According to RPBE, HfO2 (P21/c) (baddeleyite structure, axes a < b < c, β = 100°, in uniaxial strain normal to (010), lateral lattice held) has a true tensile stress at 9% strain of 13.4 GPa.
At the r²SCAN + T-matrix and Boltzmann transport level, F on O's site in ZnInGaO4 (R3m) (ordered model, (1 Ga + 3 Zn)-coordinated O site, charge +1, no free-carrier scattering, averaged over directions) (remark: this method missed its lab check on dopants that give free carriers; the defect's scattering is probably a little low; the real, disordered material conducts heat much less well) shows a k_L (300 K, defect conc. 1e17 cm⁻³) of 24.8 W/m-K, a phonon thermal conductivity at 300 K and a defect density of 1 × 10¹⁸ cm⁻³ of 24.7 W/m-K, a κ_ph (T = 300 K, n_def = 1 × 10¹⁹ cm⁻³) of 24.3 W/m-K, a κ_L at 300 K with 1 × 10²⁰ defects/cm³ of 21.5 W/m-K and a κ_ph (T = 300 K, n_def = 1 × 10²¹ cm⁻³) of 14.5 W/m-K.
At the LAK level, TaCr2 (Fd-3m) (r2SCAN structure) shows a v_F (Fermi-surface average) of 4.11 ×10⁵ m/s.
According to r²SCAN with half a core hole, an O atom (of a hydroxyl; neighbours Zn at 1.98 Å (which has 5 O), In at 2.06 Å (5 O); H at 0.985 Å; 0.98 Å from the defect) at interstitial H (charge +1; as a hydroxyl; nearest metals Zn at 2.5 Å, In at 2.5 Å, In at 2.6 Å, Ga at 2.7 Å and In at 3.1 Å) in amorphous oxide with a metal composition of In:Ga:Zn = 2:1:1 (1 eV broadening, energy scale calibrated to ZnO's measured peak) (remark: not checked against measurements; a learned potential made the glass) has an absolute height of the 1st of 3 peaks in the oxygen K-edge absorption spectrum of 0.56 Mb, a maximum cross-section σ_max of O K-edge absorption peak 2 of 3 of 1.13 Mb and an O K-edge NEXAFS cross section at the 3rd of 3 maxima of 1.23 Mb.
At the LDA level, wurtzite Al0.75Sc0.25N with La on 8.33% of the cation sites (stress-free, one quasi-random Al32Sc12La4N48 cell, single domain) (remark: the same calculation in r2SCAN+rVV10 missed its lab check) shows a d33 of 20.2 pm/V, a d31 of -7.7 pm/V, a d15 of -5.9 pm/V and a d33,f with in-plane substrate clamping, along c of 11.49 pm/V.
According to r²SCAN-D4//ωB97X-D3(BJ), gaseous B(CF3)3 (name: tris(trifluoromethyl)borane) (remark: not checked against measurements) has a VEA of 2.22 eV, an AEA of 2.82 eV and an anion vertical electron detachment energy (VEDE) of 3.24 eV.
According to RPBE on r²SCAN geometries, one impact of a neutral 15 eV He atom on clean W(100) surface (incident along the normal, on a line that passes 0.46 Å from W at the top and 1.80 Å from W 1.5 Å below the top, slab at 0 K, at the moment of the greatest force on the projectile) (remark: not checked against measurements; one trajectory, not a mean) has a potential energy referenced to the undisturbed surface and a distant projectile of 13.15 eV.
According to ωB97M-V//ωB97X-D3(BJ), the gas-phase ion-pair dissociation e⁻ + OAc → CH3CO⁺ + O⁻ + e⁻ (parent molecule: the neutral radical of the acetato ligand) (remark: not checked against measurements) has a thermochemical reaction threshold ΔE(0 K) of 9.81 eV.
At the HSE06 level, interstitial Cr in 3C-SiC (F-43m) shows a nearest-neighbour Cr–C distance, charge state +3 of 1.90 Å, a nearest-neighbour Cr–C distance, charge state +2 of 1.92 Å and a nearest-neighbour Cr–C distance, charge state +1 of 1.97 Å.
According to PBE0-D3(BJ)//ωB97X-D3(BJ), the gas-phase ion-pair formation e⁻ + Ru(Me-amd)2(CO)2 → Ru(Me-amd)2(CO)⁻ (rearranged) + CO⁺ + e⁻ (Me-amd: N,N'-dimethylacetamidinato) (remark: not checked against measurements) has a thermochemical reaction threshold ΔE(0 K) of 15.08 eV.
According to PBEsol + Landauer transport, Mn at the Σ9 (114)[1-10] symmetric tilt grain boundary in bcc Mo (substituting for Mo, 2.37 solute atoms per nm²) (remark: the same calculation in r2SCAN missed its lab check on pure metals' clean boundaries; what a magnetic solute adds depends strongly on the functional; the functionals differ on the solute's moment; may not be converged; its magnetic state is unsure) has a solute-induced increase in specific grain boundary resistance of -0.011 fΩ m², a resistance-area product of 0.828 fΩ m², an average probability of electron reflection of 51.2 % and a Landauer conductance per unit area of 0.6184 ×10¹⁵ S/m².
According to ωB97M-V//ωB97X-D3(BJ), I⁻ production by DEA to gas-phase SiBrI3 with SiBrI2 as the neutral fragment (remark: not checked against measurements) has a thermochemical reaction threshold ΔE(0 K) of -0.10 eV.